{"formula": "the aqueous reaction NH2OH + H14Si9 (SMILES [SiH2]1[SiH]2[SiH2][SiH]3[SiH2][SiH]1[SiH2][SiH]3[SiH2]2) → H15NOSi9 (SMILES NO[Si]12[SiH2][SiH]3[SiH2][SiH]([SiH2][SiH]1[SiH2]3)[SiH2]2) + H2", "case": "undissociated molecules at 1 mol/L in pure water, no explicit solvent", "xc": "DLPNO-CCSD(T)/CBS//B3LYP-D4 plus ωB97M-V/SMD solvation", "remark": "checked against only a few measurements", "Gibbs free energy of reaction at 25 °C [kJ/mol]": -29.4}
{"formula": "the aqueous reaction H2O2 + Al(NH2)2(NH3)(NHAl(NH2)2(NH3)) → Al(NH2)2(NH3)(OOH) + Al(NH2)3(NH3)", "case": "undissociated molecules at 1 mol/L in pure water, no explicit solvent", "xc": "LC-ωPBE-D3(BJ)/SMD//B3LYP-D4", "remark": "checked against only a few measurements", "Gibbs free energy of reaction at 25 °C [kJ/mol]": -39.2}
{"formula": "the aqueous reaction HF + SiF3(SiH2PH2) → SiF4 + SiH3(PH2)", "case": "undissociated molecules at 1 mol/L in pure water, no explicit solvent", "xc": "ωB97M-V/SMD//B3LYP-D4", "remark": "checked against only a few measurements; the continuum hydrates HF too weakly", "Gibbs free energy of reaction at 25 °C [kJ/mol]": -130.0, "electronic energy of reaction [kJ/mol]": -120.9}
{"formula": "HF(aq) + Ga(OH)2(NHGaF2(H2O))(H2O)(aq) → Ga(OH)2(NH2)(H2O)(aq) + GaF3(H2O)(aq)", "case": "undissociated molecules at 1 mol/L in pure water, no explicit solvent", "xc": "ωB97M-V/SMD//B3LYP-D4", "remark": "checked against only a few measurements; the continuum hydrates HF too weakly", "Gibbs free energy of reaction at 25 °C [kJ/mol]": -34.6, "electronic energy of reaction [kJ/mol]": -17.2}
{"formula": "HF(aq) + Al(OH)2(OAlCl2(H2O))(H2O)(aq) → AlFCl2(H2O)(aq) + Al(OH)3(H2O)(aq)", "case": "undissociated molecules at 1 mol/L in pure water, no explicit solvent", "xc": "ωB97M-V/SMD//B3LYP-D4", "remark": "checked against only a few measurements; the continuum hydrates HF too weakly", "Gibbs free energy of reaction at 25 °C [kJ/mol]": -13.4, "electronic energy of reaction [kJ/mol]": 4.3}
{"formula": "the aqueous reaction SiHF(SiH3)2 + HOCl → HCl + SiF(OH)(SiH3)2", "case": "undissociated molecules at 1 mol/L in pure water, no explicit solvent", "xc": "r²SCAN-D4/SMD//B3LYP-D4", "remark": "checked against only a few measurements", "Gibbs free energy of reaction at 25 °C [kJ/mol]": -347.2}
{"formula": "aq. reaction producing H2O + Cd(OH)(OTeH)(H2O)2 from H2O2 + Cd(OH)(TeH)(H2O)2", "case": "undissociated molecules at 1 mol/L in pure water, no explicit solvent", "xc": "PBE0-D3(BJ)/SMD//B3LYP-D4", "remark": "checked against only a few measurements", "Gibbs free energy of reaction at 25 °C [kJ/mol]": -140.8}
{"formula": "the aqueous reaction H3PO4 + C6H10O3Si2 (SMILES O[Si](O)(O[SiH3])c1ccccc1) → C6H9O6PSi (SMILES O=P(O)(O)O[Si](O)(O)c1ccccc1) + SiH3(OH)", "case": "undissociated molecules at 1 mol/L in pure water, no explicit solvent", "xc": "ωB97M-V/C-PCM//B3LYP-D4", "remark": "checked against only a few measurements", "Gibbs free energy of reaction at 25 °C [kJ/mol]": 12.2}
{"formula": "the aqueous reaction H2O + Si(OH)3(OSi(OSiH3)3) → Si(OH)4 + Si(OH)(OSiH3)3", "case": "undissociated molecules at 1 mol/L in pure water, no explicit solvent", "xc": "LC-ωPBE-D3(BJ)/SMD//B3LYP-D4", "remark": "checked against only a few measurements", "Gibbs free energy of reaction at 25 °C [kJ/mol]": 7.8}
{"formula": "aqueous reaction H3PO4 + Zn(OH)(TeH)(H2O)2 → Zn(OH)(OP(O)(OH)2)(H2O)2 + TeH2", "case": "undissociated molecules at 1 mol/L in pure water, no explicit solvent", "xc": "r²SCAN-D4/SMD//B3LYP-D4", "remark": "checked against only a few measurements", "Gibbs free energy of reaction at 25 °C [kJ/mol]": -2.6}
{"formula": "aq. reaction producing Si(OH)2(GeH3)(SiH3) + GeH4 from H2O + Si(OH)(GeH3)2(SiH3)", "case": "undissociated molecules at 1 mol/L in pure water, no explicit solvent", "xc": "r²SCAN-D4/SMD//B3LYP-D4", "remark": "checked against only a few measurements", "Gibbs free energy of reaction at 25 °C [kJ/mol]": -79.9}
{"formula": "reaction of Si(OH)3(Si(GeH3)(SiH3)2) with HF in water to yield SiF(OH)3 and SiH(GeH3)(SiH3)2", "case": "undissociated molecules at 1 mol/L in pure water, no explicit solvent", "xc": "PBE0-D3(BJ)/SMD//B3LYP-D4", "remark": "checked against only a few measurements; the continuum hydrates HF too weakly", "Gibbs free energy of reaction at 25 °C [kJ/mol]": -128.3}
{"formula": "aq. reaction producing H2SO4 + Ge(OH)(GeH3)3 from S(O)2(OH)(OOH) + GeH(GeH3)3", "case": "undissociated molecules at 1 mol/L in pure water, no explicit solvent", "xc": "DLPNO-CCSD(T)/CBS//B3LYP-D4 plus ωB97M-V/SMD solvation", "remark": "checked against only a few measurements", "Gibbs free energy of reaction at 25 °C [kJ/mol]": -377.6}
{"formula": "aqueous-solution reaction H3PO4 + Ga(NH2)2(NH3)(NHGa(NH2)2(NH3)) ⇌ P(O)(OH)2(OGa(NH2)2(NH3)) + Ga(NH2)3(NH3), read left to right", "case": "undissociated molecules at 1 mol/L in pure water, no explicit solvent", "xc": "PBE0-D3(BJ)/SMD//B3LYP-D4", "remark": "checked against only a few measurements", "Gibbs free energy of reaction at 25 °C [kJ/mol]": -127.7}
{"formula": "aq. reaction producing HBr + SiBr(OSiH3)3 from Br2 + SiH(OSiH3)3", "case": "undissociated molecules at 1 mol/L in pure water, no explicit solvent", "xc": "r²SCAN-D4/SMD//B3LYP-D4", "remark": "checked against only a few measurements", "Gibbs free energy of reaction at 25 °C [kJ/mol]": -198.6}
{"formula": "the aqueous reaction HCl + AlCl2(PH2)(H2O) → PH3 + AlCl3(H2O)", "case": "undissociated molecules at 1 mol/L in pure water, no explicit solvent", "xc": "r²SCAN-D4/SMD//B3LYP-D4", "remark": "checked against only a few measurements", "Gibbs free energy of reaction at 25 °C [kJ/mol]": -114.8}
{"formula": "aqueous reaction H6F2O4Si4 (SMILES F[Si]1(F)O[SiH2]O[SiH2]O[SiH2]O1) + H3PO4 → SiF2(OP(O)(OH)2)(OSiH2OSiH2OSiH2OH)", "case": "undissociated molecules at 1 mol/L in pure water, no explicit solvent", "xc": "PBE0-D3(BJ)/SMD//B3LYP-D4", "remark": "checked against only a few measurements", "Gibbs free energy of reaction at 25 °C [kJ/mol]": 32.3}